Simulation summary

Formula, Space group, Functional, Density [g/cm³], Energy above competing phases [meV/atom], Cohesive energy [eV/atom]
Na2SnS2, "Pbcn, orthorhombic", r²SCAN+rVV10, 2.95, 11, 3.40